| compound | symmetry | lab value | theory | result |
|---|---|---|---|---|
| cesium potassium ruthenium fluoride (CsKRuF6) | #8 | - | r2SCAN shifted to the HSE06 gap | static refractive index n(0) 1.57; ε_inf 2.46; n at 589 nm 1.59; zero-frequency electronic birefringence Δn(0) 0.035; birefringence at 589 nm 0.037; energy at which direct absorption first reaches 1 per micrometre 4.13 eV |
| rubidium dysprosium thulium telluride (Rb3Dy2TmTe6) | #12 | - | r2SCAN+rVV10 shifted to the HSE06 gap | static refractive index n(0) 2.47; ε_inf 6.08; n at 589 nm 2.74; zero-frequency electronic birefringence Δn(0) 0.148; birefringence at 589 nm 0.261; energy at which direct absorption first reaches 1 per micrometre 2.94 eV |
| magnesium titanium vanadium oxide (MgTi3V5O16) | #1 | - | r2SCAN+U shifted to the HSE06 gap | static refractive index n(0) 2.44; ε_inf 5.95; n at 589 nm 2.30; zero-frequency electronic birefringence Δn(0) 0.259; birefringence at 589 nm 1.149; energy at which direct absorption first reaches 1 per micrometre 1.49 eV |
| Rb3SeF7 | #127 | - | r2SCAN shifted to the HSE06 gap | static refractive index n(0) 1.57; ε_inf 2.47; n at 589 nm 1.59; zero-frequency electronic birefringence Δn(0) 0.009; birefringence at 589 nm 0.008; Abbe number Vd 38 |
| cesium sodium chromium hydride (Cs2NaCrH6) | #164 | - | r2SCAN shifted to the HSE06 gap | static refractive index n(0) 1.64; ε_inf 2.70; n at 589 nm 1.67; zero-frequency electronic birefringence Δn(0) 0.002; birefringence at 589 nm 0.001; Abbe number Vd 30 |
| LiCuU2O2Se2 | P-4m2 | - | r2SCAN shifted to the HSE06 gap | static refractive index n(0) 2.99; ε_inf 8.92; n at 589 nm 2.68; zero-frequency electronic birefringence Δn(0) 0.175; birefringence at 589 nm 0.057; energy at which direct absorption first reaches 1 per micrometre 1.49 eV |
| CuNiGe2O6 | #15 | - | r2SCAN+U shifted to the HSE06 gap | static refractive index n(0) 1.86; ε_inf 3.48; n at 589 nm 1.90; zero-frequency electronic birefringence Δn(0) 0.055; birefringence at 589 nm 0.059; Abbe number Vd 37 |
| SbF4 | #14 | - | r2SCAN+rVV10 shifted to the HSE06 gap | static refractive index n(0) 1.57; ε_inf 2.47; n at 589 nm 1.59; zero-frequency electronic birefringence Δn(0) 0.040; birefringence at 589 nm 0.046; Abbe number Vd 38 |
| Hf2ZrN4 | Cmcm | - | r2SCAN shifted to the HSE06 gap | static refractive index n(0) 3.10; ε_inf 9.64; n at 589 nm 3.42; zero-frequency electronic birefringence Δn(0) 0.391; birefringence at 589 nm 0.822; energy at which direct absorption first reaches 1 per micrometre 1.55 eV |
| LiGeBS4 | #82 | - | r2SCAN shifted to the HSE06 gap | static refractive index n(0) 2.30; ε_inf 5.29; n at 589 nm 2.39; zero-frequency electronic birefringence Δn(0) 0.028; birefringence at 589 nm 0.024; Abbe number Vd 19 |
| sodium strontium thorium oxide (Na2SrThO4) | #10 | - | r2SCAN shifted to the HSE06 gap | static refractive index n(0) 1.81; ε_inf 3.27; n at 589 nm 1.84; zero-frequency electronic birefringence Δn(0) 0.098; birefringence at 589 nm 0.106; Abbe number Vd 38 |
| RbKBr2 | R-3m | - | r2SCAN+rVV10 shifted to the HSE06 gap | static refractive index n(0) 1.61; ε_inf 2.58; n at 589 nm 1.63; zero-frequency electronic birefringence Δn(0) 0.001; birefringence at 589 nm 0.001; Abbe number Vd 39 |
| sodium cadmium indium fluoride (NaCdInF6) | #102 | - | r2SCAN shifted to the HSE06 gap | static refractive index n(0) 1.45; ε_inf 2.11; n at 589 nm 1.46; zero-frequency electronic birefringence Δn(0) 0.022; birefringence at 589 nm 0.023; Abbe number Vd 73 |
| rubidium lithium palladium fluoride (RbLiPdF6) | #149 | - | r2SCAN shifted to the HSE06 gap | static refractive index n(0) 1.56; ε_inf 2.43; n at 589 nm 1.58; zero-frequency electronic birefringence Δn(0) 0.020; birefringence at 589 nm 0.023; Abbe number Vd 32 |
| C25H28N2O12S2 | #1 | - | r2SCAN+rVV10 shifted to the HSE06 gap | static refractive index n(0) 1.75; ε_inf 3.08; n at 589 nm 1.83; zero-frequency electronic birefringence Δn(0) 0.430; birefringence at 589 nm 0.552; Abbe number Vd 12 |
| Tl2H2Te | #166 | - | r2SCAN+rVV10 shifted to the HSE06 gap | static refractive index n(0) 3.26; ε_inf 10.6; n at 589 nm 3.85; zero-frequency electronic birefringence Δn(0) 0.068; birefringence at 589 nm 0.240; energy at which direct absorption first reaches 1 per micrometre 1.69 eV |
| rubidium zinc manganese chloride (RbZnMnCl5) | #15 | - | r2SCAN+U+rVV10 shifted to the HSE06 gap | static refractive index n(0) 1.72; ε_inf 2.95; n at 589 nm 1.74; zero-frequency electronic birefringence Δn(0) 0.028; birefringence at 589 nm 0.031; Abbe number Vd 40 |
| Li2CaThTe4 | P2/m | - | r2SCAN+rVV10 shifted to the HSE06 gap | static refractive index n(0) 2.71; ε_inf 7.36; n at 589 nm 3.11; zero-frequency electronic birefringence Δn(0) 0.099; birefringence at 589 nm 0.119; energy at which direct absorption first reaches 1 per micrometre 2.38 eV |
| TlGaTeO6 | #163 | - | r2SCAN shifted to the HSE06 gap | static refractive index n(0) 2.10; ε_inf 4.39; n at 589 nm 2.20; zero-frequency electronic birefringence Δn(0) 0.006; birefringence at 589 nm 0.042; energy at which direct absorption first reaches 1 per micrometre 2.40 eV |
| SrCu2GeSe4 | Pmn21 | - | r2SCAN+rVV10 shifted to the HSE06 gap | static refractive index n(0) 2.73; ε_inf 7.46; n at 589 nm 3.24; zero-frequency electronic birefringence Δn(0) 0.122; birefringence at 589 nm 0.317; energy at which direct absorption first reaches 1 per micrometre 1.81 eV |
| Cs4BaV6O18 | R3c | - | r2SCAN shifted to the HSE06 gap | static refractive index n(0) 1.84; ε_inf 3.37; n at 589 nm 1.88; zero-frequency electronic birefringence Δn(0) 0.013; birefringence at 589 nm 0.012; Abbe number Vd 25 |
| YCu5S4 | Immm | - | r2SCAN shifted to the HSE06 gap | static refractive index n(0) 2.98; ε_inf 8.87; n at 589 nm 3.27; zero-frequency electronic birefringence Δn(0) 0.274; birefringence at 589 nm 0.305; energy at which direct absorption first reaches 1 per micrometre 1.39 eV |
| Sr8Bi4OF2 | #139 | - | r2SCAN shifted to the HSE06 gap + SOC | static refractive index n(0) 2.84; ε_inf 8.05; n at 589 nm 3.32; zero-frequency electronic birefringence Δn(0) 0.133; birefringence at 589 nm 0.059; energy at which direct absorption first reaches 1 per micrometre 1.11 eV |
| Bi2OSe2 | #72 | - | r2SCAN shifted to the HSE06 gap + SOC | static refractive index n(0) 3.89; ε_inf 15.1; n at 589 nm 4.86; zero-frequency electronic birefringence Δn(0) 0.727; birefringence at 589 nm 1.324; energy at which direct absorption first reaches 1 per micrometre 1.29 eV |
| C10H4Br4N2 | #2 | - | r2SCAN+rVV10 shifted to the HSE06 gap | static refractive index n(0) 1.86; ε_inf 3.46; n at 589 nm 1.91; zero-frequency electronic birefringence Δn(0) 0.131; birefringence at 589 nm 0.142; Abbe number Vd 22 |
| potassium scandium plutonium sulfide (K3Sc2PuS6) | #12 | - | r2SCAN shifted to the HSE06 gap | static refractive index n(0) 2.18; ε_inf 4.76; n at 589 nm 2.30; zero-frequency electronic birefringence Δn(0) 0.181; birefringence at 589 nm 0.248; energy at which direct absorption first reaches 1 per micrometre 2.76 eV |
| Na3TbTm2Te6 | C2/m | - | r2SCAN+rVV10 shifted to the HSE06 gap | static refractive index n(0) 2.61; ε_inf 6.80; n at 589 nm 2.91; zero-frequency electronic birefringence Δn(0) 0.173; birefringence at 589 nm 0.305; energy at which direct absorption first reaches 1 per micrometre 2.95 eV |
| Gd2SiAt2 | P-3m1 | - | r2SCAN+rVV10 shifted to the HSE06 gap | static refractive index n(0) 3.63; ε_inf 13.2; n at 589 nm 2.49; zero-frequency electronic birefringence Δn(0) 0.987; birefringence at 589 nm 1.371; energy at which direct absorption first reaches 1 per micrometre 0.72 eV |
| C13H10F2N2O3 | P-1 | - | r2SCAN+rVV10 shifted to the HSE06 gap | static refractive index n(0) 1.73; ε_inf 3.01; n at 589 nm 1.78; zero-frequency electronic birefringence Δn(0) 0.378; birefringence at 589 nm 0.420; Abbe number Vd 23 |
| europium yttrium fluoride (EuY2F8) | #8 | - | r2SCAN shifted to the HSE06 gap | static refractive index n(0) 1.55; ε_inf 2.41; n at 589 nm 1.57; zero-frequency electronic birefringence Δn(0) 0.021; birefringence at 589 nm 0.021; Abbe number Vd 62 |
| NiMnP2O7 | C2 | - | r2SCAN+U shifted to the HSE06 gap | static refractive index n(0) 1.71; ε_inf 2.93; n at 589 nm 1.73; zero-frequency electronic birefringence Δn(0) 0.024; birefringence at 589 nm 0.025; Abbe number Vd 64 |
| spinel magnesium orthogermanate | - | refractive index = 1.768 (spinel, at 589 nm) | r2SCAN shifted to the HSE06 gap | static refractive index n(0) 1.74; ε_inf 3.03; n at 589 nm 1.76; Abbe number Vd 55; energy at which direct absorption first reaches 1 per micrometre 5.23 eV; calculated absorption onset energy minus bandgap 0.01 eV |